DFT-r2SCAN gives ZnPd4Ti4 (#139) an imaginary dielectric function ε_2 (interband only) at 0.5 eV of 65, an imaginary dielectric function ε_2 (interband only) at 0.75 eV of 59, an imaginary dielectric function ε_2 (interband only) at 1 eV of 47, an imaginary dielectric function ε_2 (interband only) at 1.25 eV of 31, an imaginary dielectric function ε_2 (interband only) at 1.5 eV of 24 and an imaginary dielectric function ε_2 (interband only) at 2 eV of 23.

DFT-r2SCAN gives L12-ordered PtFe3 an imaginary dielectric function ε_2 (interband only) at 0.5 eV of 60, an imaginary dielectric function ε_2 (interband only) at 0.75 eV of 62, an imaginary dielectric function ε_2 (interband only) at 1 eV of 29, an imaginary dielectric function ε_2 (interband only) at 1.25 eV of 23, an imaginary dielectric function ε_2 (interband only) at 1.5 eV of 21 and an imaginary dielectric function ε_2 (interband only) at 2 eV of 20.

DFT-r2SCAN gives PdMgSr (#189) an imaginary dielectric function ε_2 (interband only) at 3 eV of 6.6 and an imaginary dielectric function ε_2 (interband only) at 5 eV of 2.4.

DFT-r2SCAN gives SrLa2Ge6 (P6/mmm) an imaginary dielectric function ε_2 (interband only) at 3 eV of 9.5 and an imaginary dielectric function ε_2 (interband only) at 5 eV of 6.8.

DFT-r2SCAN gives Sn2IrRhSr (#129) an imaginary dielectric function ε_2 (interband only) at 0.5 eV of 80, an imaginary dielectric function ε_2 (interband only) at 0.75 eV of 54, an imaginary dielectric function ε_2 (interband only) at 1 eV of 35, an imaginary dielectric function ε_2 (interband only) at 1.25 eV of 33, an imaginary dielectric function ε_2 (interband only) at 1.5 eV of 22 and an imaginary dielectric function ε_2 (interband only) at 2 eV of 13.

DFT-r2SCAN gives AlSc2 (#194) an imaginary dielectric function ε_2 (interband only) at 0.5 eV of 24, an imaginary dielectric function ε_2 (interband only) at 0.75 eV of 24, an imaginary dielectric function ε_2 (interband only) at 1 eV of 34, an imaginary dielectric function ε_2 (interband only) at 1.25 eV of 34, an imaginary dielectric function ε_2 (interband only) at 1.5 eV of 23 and an imaginary dielectric function ε_2 (interband only) at 2 eV of 13.

DFT-r2SCAN gives LaMgPd2Zn2 (P-3m1) an imaginary dielectric function ε_2 (interband only) at 3 eV of 8.5 and an imaginary dielectric function ε_2 (interband only) at 5 eV of 5.1.

DFT-r2SCAN predicts that alpha-ThC2 (C2/c) has an imaginary dielectric function ε_2 (interband only) at 3 eV of 2.7 and an imaginary dielectric function ε_2 (interband only) at 5 eV of 3.9.

DFT-r2SCAN gives SnInMgCa (#47) an imaginary dielectric function ε_2 (interband only) at 3 eV of 8.8 and an imaginary dielectric function ε_2 (interband only) at 5 eV of 5.6.

DFT-r2SCAN gives Ir2Rh3W (#59) an imaginary dielectric function ε_2 (interband only) at 3 eV of 25 and an imaginary dielectric function ε_2 (interband only) at 5 eV of 10.

DFT-r2SCAN predicts that GaInPd (#62) has an imaginary dielectric function ε_2 (interband only) at 3 eV of 12 and an imaginary dielectric function ε_2 (interband only) at 5 eV of 7.0.

DFT-r2SCAN gives GaAg9Mg2 (#123) an imaginary dielectric function ε_2 (interband only) at 3 eV of 6.9 and an imaginary dielectric function ε_2 (interband only) at 5 eV of 3.4.

DFT-r2SCAN gives Pd12Y3La (#123) an imaginary dielectric function ε_2 (interband only) at 3 eV of 21 and an imaginary dielectric function ε_2 (interband only) at 5 eV of 11.

r2SCAN+rVV10 gives C (#191) an imaginary dielectric function ε_2 (interband only) at 0.5 eV of 5.6, an imaginary dielectric function ε_2 (interband only) at 0.75 eV of 6.3, an imaginary dielectric function ε_2 (interband only) at 1 eV of 7.3, an imaginary dielectric function ε_2 (interband only) at 1.25 eV of 7.2, an imaginary dielectric function ε_2 (interband only) at 1.5 eV of 6.4 and an imaginary dielectric function ε_2 (interband only) at 2 eV of 5.3.

DFT-r2SCAN gives Zn3Ni2Y2 (#12) an imaginary dielectric function ε_2 (interband only) at 0.5 eV of 70, an imaginary dielectric function ε_2 (interband only) at 0.75 eV of 53, an imaginary dielectric function ε_2 (interband only) at 1 eV of 40, an imaginary dielectric function ε_2 (interband only) at 1.25 eV of 29, an imaginary dielectric function ε_2 (interband only) at 1.5 eV of 22 and an imaginary dielectric function ε_2 (interband only) at 2 eV of 17.

DFT-r2SCAN gives Sn2MgBa (#62) an imaginary dielectric function ε_2 (interband only) at 0.5 eV of 20, an imaginary dielectric function ε_2 (interband only) at 0.75 eV of 12, an imaginary dielectric function ε_2 (interband only) at 1 eV of 18, an imaginary dielectric function ε_2 (interband only) at 1.25 eV of 21, an imaginary dielectric function ε_2 (interband only) at 1.5 eV of 17 and an imaginary dielectric function ε_2 (interband only) at 2 eV of 22.